- MgYNi$_{4}$ (space group No. 216), +2% uniaxial deformation along [110]: DFT-HSE06 computed band gap 0.00 eV